(1 0 0) CrAsTe surface (Pca2₁), film 12.6 angstroms in thickness / r2SCAN / ionization potential (IP): 5.1 eV